{"formula": "Sc2InN3", "sg": "Cmcm", "case": "(001) surface, 9.1 Å film", "xc": "DFT (PBEsol)", "E_surf [J/m²]": 1.12}
{"formula": "Ca2IrPdZn", "sg": "Imm2", "case": "(100) surface, 4.2 Å film", "xc": "DFT (PBEsol)", "electron work function [eV]": 3.32}
{"formula": "Zn2PbSnTe4 (zinc lead tin telluride)", "sg": "P2/m", "xc": "HSE06 hybrid DFT", "calculated bandgap [eV]": 0.00}
{"formula": "GeS2", "sg": "Fdd2", "case": "C substituting for S (site 1 of 3), 1 in 24", "xc": "DFT-LDA", "remark": "doubtful: it includes the strain energy of another functional's geometry", "ΔE_sub [eV]": 5.49}